GAM gives a neutral Ta-on-Nb antisite (6-fold site) in Ta2Nb3C4 (space group C2/m) (27-atom cell) a density of states within about 0.4 eV of the Fermi level of 0.333 states/eV per atom.

DFT-r2SCAN predicts that TiTa$_{4}$Nb$_{5}$ intermetallic (space group P4/mmm, tetragonal) has a density of states within about 0.2 eV of the Fermi level of 1.540 states/eV per atom.

DFT-HSE06 predicts that the (0 1 0) face of barium nickel fluoride (BaNiF$_{4}$) (space group Cmc2$_{1}$, orthorhombic) (slab thickness = 7.2 Å) has an ionization potential of 8.16 eV.

MACE-MPA-0 (machine-learned potential) gives K$_{2}$MgGeSe$_{4}$ (space group I-42m, tetragonal) (remark: without LO-TO splitting) a highest zone-center phonon of 262 cm-1.

DFT-r2SCAN gives Hf substituting for Cu in Cu2ZnSnSe4 (space group I-42m) (1 in 8) (remark: doubtful) a net spin moment of the cell of 1.033 μB.

r2SCAN+D3(BJ)-ATM predicts that a gallium atom occupying a zinc lattice site (site 1 of 2) in Mg$_{2}$Hg$_{3}$Zn$_{2}$Te$_{7}$ (magnesium mercury zinc telluride) (space group P1, triclinic) (substitution level 1/4) has a substitution energy of 1.04 eV.

SevenNet-l3i5 (machine-learned potential) predicts that the (1 1 0) face of Ti$_{2}$W intermetallic (space group I4/mmm, tetragonal) (slab thickness = 11.3 Å) has a surface energy of 1.82 J/m2.

DFT (LDA) predicts that a sheet of Hf$_{2}$Sn$_{3}$S$_{9}$Se (space group Cm, monoclinic) (2L) has an electron affinity of 5.63 eV.